crystal  space group  theory  remark  result
ordered TiGe<sub>0.25</sub>Si<sub>1.75</sub>  I2<sub>1</sub>2<sub>1</sub>2<sub>1</sub>, No. 24  r2SCAN meta-GGA  -  density 4.49 g/cm^3; energy above the convex hull of competing phases 45 meV/atom; atomization energy per atom 5.11 eV/atom; density of states at the Fermi level 0.36 per eV per atom
CrB-type NiB (111) deposited on orthorhombic AlGaN<sub>2</sub> (110) [wurtzite (10-10)], fit 2  -  r²SCAN+rVV10  this method failed a lab check: work of separation  work of separation W<sub>sep</sub> 2.46 J m⁻²
fcc Pt (100)/trigonal Pr<sub>2</sub>O<sub>2</sub>S (01-11)  -  r²SCAN+rVV10 with HSE06 band edges  this method failed a lab check: a barrier's change between two metals on one substrate; 4f levels left out  φ<sub>Bn</sub> 1.79 eV; φ<sub>Bp</sub> 2.08 eV
β-PbF<sub>2</sub> (110)/cubic BaZrO<sub>3</sub> (110)  -  r²SCAN+rVV10 with HSE06 band edges  -  VBM of PbF<sub>2</sub> relative to BaZrO<sub>3</sub> -0.504 eV; CBM of PbF<sub>2</sub> relative to BaZrO<sub>3</sub> 0.245 eV
cubic CoSi<sub>2</sub> (110) deposited on hexagonal Nb<sub>3</sub>Te<sub>4</sub> (10-10)  -  r²SCAN+rVV10  -  shortest interatomic distance across the interface 2.50 Å
rock-salt KH (100)/rock-salt MgO (100)  -  r²SCAN+rVV10 with HSE06 band edges  -  VBM of KH relative to MgO 1.01 eV; CBM of KH relative to MgO -1.17 eV
In0.0625Al0.875Ga0.0625N/Al0.6875Ga0.3125N on AlN(0001)  -  HSE06 + SOC  -  CBM of Al<sub>0.6875</sub>Ga<sub>0.3125</sub>N relative to In<sub>0.0625</sub>Al<sub>0.875</sub>Ga<sub>0.0625</sub>N 0.00617 eV; calculated E<sub>g</sub>(In<sub>0.0625</sub>Al<sub>0.875</sub>Ga<sub>0.0625</sub>N) 4.84 eV; calculated E<sub>g</sub>(Al<sub>0.6875</sub>Ga<sub>0.3125</sub>N) 4.80 eV
orthorhombic AgCu<sub>2</sub>PS<sub>4</sub> (010)/orthorhombic SrV<sub>2</sub>O<sub>6</sub> (100)  -  r²SCAN+rVV10 with HSE06 band edges  -  VBM of AgCu<sub>2</sub>PS<sub>4</sub> relative to SrV<sub>2</sub>O<sub>6</sub> 3.02 eV; CBM of AgCu<sub>2</sub>PS<sub>4</sub> relative to SrV<sub>2</sub>O<sub>6</sub> 1.31 eV
monoclinic NbAs<sub>2</sub> (20-1)/scheelite-type HfGeO<sub>4</sub> (001)  -  r²SCAN+rVV10 with HSE06 band edges  this method failed a lab check: a barrier's change between two metals on one substrate  φ<sub>Bn</sub> 1.83 eV; φ<sub>Bp</sub> 4.41 eV
R-3m Bi2Te3(0001) on P63/mmc LaSeF(0001)  -  r²SCAN+rVV10 with HSE06 band edges  -  VBM of Bi<sub>2</sub>Te<sub>3</sub> relative to LaSeF -0.746 eV; CBM of Bi<sub>2</sub>Te<sub>3</sub> relative to LaSeF -2.93 eV
tetragonal AgInSe<sub>2</sub> (110)/cubic PbSe (110)  -  r²SCAN+rVV10 with HSE06 band edges  -  VBM of AgInSe<sub>2</sub> relative to PbSe -0.651 eV; CBM of AgInSe<sub>2</sub> relative to PbSe -0.0796 eV
WC-type MoP (10-10)/wurtzite-stannite Cu<sub>2</sub>MgSiSe<sub>4</sub> (010)  -  r²SCAN+rVV10 with HSE06 band edges  this method failed a lab check: a barrier's change between two metals on one substrate  φ<sub>Bn</sub> 1.01 eV; φ<sub>Bp</sub> 1.11 eV
Si/SiSn (3.125% Sn) interface (substrate: Si(110))  -  HSE06 + SOC  -  CBM of Si<sub>0.96875</sub>Sn<sub>0.03125</sub> relative to Si -0.0280 eV; VBM of Si relative to Si<sub>0.96875</sub>Sn<sub>0.03125</sub> -0.147 eV; calculated E<sub>g</sub>(Si) 1.12 eV; calculated E<sub>g</sub>(Si<sub>0.96875</sub>Sn<sub>0.03125</sub>) 0.948 eV
P6/mmm YB2(10-11) on P63/mmc TaS2(0001)  -  r²SCAN+rVV10  -  work of separation W<sub>sep</sub> 1.90 J m⁻²; shortest interatomic distance across the interface 2.01 Å; contact potential difference Φ(YB<sub>2</sub>) − Φ(TaS<sub>2</sub>) -2.81 eV
rhombohedral Ga<sub>2</sub>O<sub>3</sub> (0001)/rhombohedral MgTiO<sub>3</sub> (0001)  -  r²SCAN+rVV10 with HSE06 band edges  -  VBM of Ga<sub>2</sub>O<sub>3</sub> relative to MgTiO<sub>3</sub> 0.779 eV; CBM of Ga<sub>2</sub>O<sub>3</sub> relative to MgTiO<sub>3</sub> 0.147 eV
NaCl-type NdTe (100) deposited on ferroelectric orthorhombic ZrO<sub>2</sub> (100)  -  r²SCAN+rVV10  this method failed a lab check: work of separation  work of separation W<sub>sep</sub> 1.10 J m⁻²
hexagonal TlInS<sub>2</sub> (0001) deposited on orthorhombic antiperovskite Ca<sub>3</sub>AsN (110)  -  r²SCAN+rVV10  -  work of separation W<sub>sep</sub> 1.25 J m⁻²; shortest interatomic distance across the interface 2.46 Å; interface dipole potential 0.832 eV
monoclinic YTaO<sub>4</sub> (010)/monoclinic YNbO<sub>4</sub> (010)  -  r²SCAN+rVV10 with HSE06 band edges  -  VBM of YTaO<sub>4</sub> relative to YNbO<sub>4</sub> 0.0162 eV; CBM of YTaO<sub>4</sub> relative to YNbO<sub>4</sub> 0.465 eV
Fm-3m Cs2ZrCl6(111) on Fm-3m ZrO2(111)  -  r²SCAN+rVV10  -  work of separation W<sub>sep</sub> 0.365 J m⁻²; shortest interatomic distance across the interface 3.27 Å; interface dipole potential -0.736 eV
I4/mmm In(101) on Pnma PtSi(101), fit 3  -  r²SCAN+rVV10  -  work of separation W<sub>sep</sub> 1.94 J m⁻²; shortest interatomic distance across the interface 2.72 Å; contact potential difference Φ(In) − Φ(PtSi) -1.14 eV
orthorhombic Te<sub>2</sub>SO<sub>7</sub> (010)/trigonal CaMg<sub>2</sub>Sb<sub>2</sub> (10-11)  -  r²SCAN+rVV10 with HSE06 band edges  -  VBM of Te<sub>2</sub>SO<sub>7</sub> relative to CaMg<sub>2</sub>Sb<sub>2</sub> -4.58 eV; CBM of Te<sub>2</sub>SO<sub>7</sub> relative to CaMg<sub>2</sub>Sb<sub>2</sub> -0.931 eV
P-62m SrP(10-10) on I4/mmm Ca4P2O(110)  -  r²SCAN+rVV10  -  work of separation W<sub>sep</sub> 1.08 J m⁻²; shortest interatomic distance across the interface 2.63 Å; interface dipole potential 0.993 eV
cubic Mo<sub>3</sub>Ge (100) deposited on orthorhombic Sb<sub>2</sub>S<sub>3</sub> (100)  -  r²SCAN+rVV10  this method failed a lab check: work of separation  work of separation W<sub>sep</sub> 2.15 J m⁻²
zinc-blende BeTe (100)/chalcopyrite CaGeN<sub>2</sub> (001)  -  r²SCAN+rVV10 with HSE06 band edges  -  VBM of BeTe relative to CaGeN<sub>2</sub> 2.02 eV; CBM of BeTe relative to CaGeN<sub>2</sub> 0.394 eV